DFT results

crystal & space group & case & method & remark & result \\
\hline
amorphous SiO2 with 4.1 OH per nm² & - & surface O atom (bonded to H and Si, and to Al of the adsorbate; donating an H bond to O; 0.1 Å below the adsorbate-free surface's top heavy atom) beside intact adsorbed AlMe3, coverage 0.69 per nm² & r2SCAN on r2SCAN+rVV10 geometries & one small patch, and a learned potential made the glass; the surface is metastable, as it has a lower form; at best metastable, as a reacted form is lower & Bader atomic charge q(O) in the electronic ground state -1.57 e; net Bader charge of the core-ionized oxygen atom, core-hole charge included -0.92 e \\
β-gallium(III) oxide & - & complex of the O self-interstitial and a S substitutional on O, q = 0, 3-fold coordinated O site, host O–Ga bond lengths 1.84–1.94 Å & DFT-r2SCAN & - & Bader charge on a single O atom at 0.8 Å from the defect centre -1.32 e; 2-atom average QTAIM charge for the lower-valued of 2 kinds of Ga site 2.5 Å from the defect centre 1.90 e; q_Bader(Ga) at 2.5 Å from the defect centre (mean of 2 atoms, higher-valued of 2 distinct sets there) 1.96 e; avg. Bader charge (2 O sites, 2.6 Å from defect center) -1.30 e; Bader charge on a single Ga atom at 2.7 Å from the defect centre 1.79 e; avg. Bader charge (2 O sites, 2.7 Å from defect center) -1.29 e \\
IGZO & #10 & vanadium substitutional on Ga, net charge +2, row-wise ordering of Ga and Zn atoms & DFT-r2SCAN & - & Bader charge on a single O atom at 1.7 Å from the defect centre -1.07 e; avg. Bader charge (3 O sites, 1.8 Å from defect center) -1.14 e; Bader charge on a single O atom at 2.2 Å from the defect centre -1.28 e; avg. Bader charge (3 Ga sites, 3.3 Å from defect center) 1.92 e; Bader charge on a single Zn atom at 3.3 Å from the defect centre 1.32 e; avg. Bader charge (5 Zn sites, 3.4 Å from defect center) 1.34 e \\
bare Ru(0001) & - & O atom (bonded to C, and to Ru of the surface; one of 3 alike) of intact adsorbed tricarbonyl(2,3-dimethylbutadiene)ruthenium, coverage 0.99 per nm² & r2SCAN on r2SCAN+rVV10 geometries & at best metastable, as a reacted form is lower & Bader atomic charge q(O) in the electronic ground state -1.13 e; net Bader charge of the core-ionized oxygen atom, core-hole charge included -0.75 e; adsorbate Bader electron gain in the core-hole state (overstates charge transfer) 0.85; difference between the highest and lowest initial-state O 1s shifts of like atoms 0.08 eV \\
α-Al2O3 & R-3c & As on Al's site, charge 0, atom: O with 3 Al at 1.85 to 1.98 Å and 1 As at 2.14 Å, 2.1 Å from the defect & DFT-r2SCAN & - & ground-state q_Bader(O) -1.56 e; Δq_Bader(O) relative to the pristine bulk 0.11 e \\
HfZrO4 & Pc & interstitial O next to interstitial O, polar orthorhombic phase, Hf and Zr in alternate (001) planes, charge +2, on the O site with 2 Hf at 2.04 to 2.13 Å and 1 Zr at 2.17 Å and the O site with 2 Zr at 2.04 to 2.16 Å and 1 Hf at 2.13 Å, atom: O with 1 O at 1.47 Å, 1 Hf at 2.04 Å and 1 Zr at 2.19 Å, part of the defect & DFT-r2SCAN & - & ground-state q_Bader(O) -0.66 e \\
baddeleyite (zirconium dioxide) & - & complex of a Si substitutional on Zr and a N substitutional on O, q = -1, 4-fold coordinated O site, host O–Zr bond lengths 2.15–2.27 Å & DFT-r2SCAN & - & Bader charge on a single O atom at 1.9 Å from the defect centre -1.47 e; Bader charge on a single O atom at 2.1 Å from the defect centre -1.50 e; Bader charge on a single O atom at 2.4 Å from the defect centre -1.49 e; Bader charge on a single Zr atom at 2.5 Å from the defect centre 2.61 e; avg. Bader charge (2 O sites, 2.7 Å from defect center) -1.29 e; Bader charge on a single Zr atom at 2.8 Å from the defect centre 2.64 e \\
baddeleyite-type hafnia & - & N substitutional on O, q = -1, 4-fold coordinated O site, host O–Hf bond lengths 2.14–2.25 Å & DFT-r2SCAN & - & avg. Bader charge (3 O sites, 3.0 Å from defect center) -1.29 e; Bader charge on a single O atom at 3.3 Å from the defect centre -1.30 e; net Bader charge of one oxygen atom located 3.6 Å from the center of the defect, for the lower-valued of 2 kinds of site there -1.36 e; q_Bader(O) for one atom 3.6 Å from the defect center (higher of 2 distinct values at this distance) -1.30 e; Bader charge on a single O atom at 4.0 Å from the defect centre -1.30 e; Bader charge on a single O atom at 4.3 Å from the defect centre -1.30 e \\
NH2- and NH-covered beta-phase Si3N4(0001) (6.0 and 6.0 per nm², respectively) & - & O atom (in C2H4O; bonded to C, and to Si of the surface; accepting an H bond from N) of reacted MeCHO (turned into C2H6NO (with NH2 from the slab, on Si)), coverage 0.67 × 10¹⁴ cm⁻² & r2SCAN on r2SCAN+rVV10 geometries & other products may be lower & Bader atomic charge q(O) in the electronic ground state -1.41 e; net Bader charge of the core-ionized oxygen atom, core-hole charge included -0.81 e; adsorbate Bader electron gain in the core-hole state (overstates charge transfer) 0.33 \\
H-terminated Si(111) (one H per top-layer Si atom) & - & O atom (in H2O4Ru; bonded to H and Ru, and to Si of the surface; one of 2 alike) of reacted RuO4 (split into Ru (on Si), 2 × OH (with H from the slab, on Si) and 2 × O (on Si)), coverage 0.87 × 10¹⁴ cm⁻² & r2SCAN on r2SCAN+rVV10 geometries & other products may be lower & Bader atomic charge q(O) in the electronic ground state -1.40 e; net Bader charge of the core-ionized oxygen atom, core-hole charge included -0.86 e; adsorbate Bader electron gain in the core-hole state (overstates charge transfer) 0.30 \\
TiN(111) covered by 2/3 ML O + 1/3 ML OH, both on the N sites that continue the bulk lattice & - & O atom (bonded to Ru) of intact adsorbed RuO4, coverage 1.08 × 10¹⁴ cm⁻² & r2SCAN on r2SCAN+rVV10 geometries & an idealized termination; partly dissociated, with a bond stretched by over 18%; a bond of the surface opens & Bader atomic charge q(O) in the electronic ground state -0.62 e \\
anatase TiO2 & I41/amd & Al on Ti's site next to F on O's site, charge 0 & DFT-r2SCAN & - & Bader charge on a single O atom at 4.8 Å from the defect centre -1.15 e; Bader charge on a single Ti atom at 5.3 Å from the defect centre 2.32 e \\
bare MgO(100) & - & surface O atom (bonded to 5 Mg, and to O of the adsorbate; 0.1 Å below the adsorbate-free surface's top heavy atom) beside adsorbed atomic O, coverage 0.71 per nm² & r2SCAN on r2SCAN+rVV10 geometries & - & Bader atomic charge q(O) in the electronic ground state -0.99 e \\
argutite (germania) & - & complex of the H interstitial and a Si substitutional on Ge, q = +1 & DFT-r2SCAN & - & Bader charge on a single O atom at 1.1 Å from the defect centre -1.35 e; avg. Bader charge (2 O sites, 1.7 Å from defect center) -1.41 e; avg. Bader charge (2 O sites, 2.3 Å from defect center) -1.41 e; Bader charge on a single O atom at 2.5 Å from the defect centre -1.30 e; Bader charge on a single O atom at 2.7 Å from the defect centre -1.43 e; avg. Bader charge (2 Ge sites, 2.9 Å from defect center) 2.57 e \\
clean (110) surface of RuAl & - & O atom (bonded to C) of intact adsorbed Co(CO)3(NO), coverage 1.00 × 10¹⁴ cm⁻² & r2SCAN on r2SCAN+rVV10 geometries & at best metastable, as a reacted form is lower; a charge-transfer final state, so the main line may lie higher & net Bader charge of the core-ionized oxygen atom, core-hole charge included -0.71 e; adsorbate Bader electron gain in the core-hole state (overstates charge transfer) 0.90 \\
clean bixbyite In2O3(111) surface & - & surface O atom (bonded to 2 In, and to Hf of the adsorbate; 0.3 Å above the adsorbate-free surface's top heavy atom) beside the adsorbed product of the step HfCl4 → HfCl3* + Cl*, coverage 0.56 × 10¹⁴ cm⁻² & r2SCAN on r2SCAN+rVV10 geometries & the product may have lower forms & Bader atomic charge q(O) in the electronic ground state -1.26 e; net Bader charge of the core-ionized oxygen atom, core-hole charge included -0.79 e \\
fluorinated (111) surface of cubic bixbyite Y2O3 with 3.1 bridging F atoms per nm² & - & surface O atom (bonded to 3 Y; 0.5 Å below the surface's top heavy atom; one of 9 alike) & r2SCAN on r2SCAN+rVV10 geometries & - & Bader atomic charge q(O) in the electronic ground state -1.45 e; net Bader charge of the core-ionized oxygen atom, core-hole charge included -0.85 e; difference between the highest and lowest initial-state O 1s shifts of like atoms 0.16 eV \\
(2×1)-reconstructed Si0.5Ge0.5(100) with each dimer atom capped by a single H & - & O atom (in O3Ru; bonded to Ru; one of 2 alike) of reacted RuO4 (split into O3Ru (on Ge and Si) and O (on Si)), coverage 0.82 × 10¹⁴ cm⁻² & r2SCAN on r2SCAN+rVV10 geometries & one random arrangement of the alloy; other products may be lower & Bader atomic charge q(O) in the electronic ground state -0.70 e \\